{"formula": "quartz (SiO2)", "sg": "No. 152", "xc": "DFT (PBEsol)", "a [angstrom]": 4.958, "lattice parameter c [angstrom]": 5.453, "theoretical density [g/cm³]": 2.578, "mean nearest-neighbor separation [angstrom]": 1.621, "minimum first-shell coordination distance d_min of Si [angstrom]": 1.621, "largest Si–ligand distance in the first coordination shell [angstrom]": 1.625, "experiment": "a = 4.91, c = 5.371 Å (α-quartz, natural mineral, XRD Rietveld), density = 2.65 g/cm³ (β-quartz (low-temperature, trigonal), 298 K)"}
{"formula": "Ti2VCN2", "sg": "No. 156", "xc": "DFT (PBEsol)", "remark": "without LO-TO splitting", "top zone-centre optical mode [1/cm]": 680}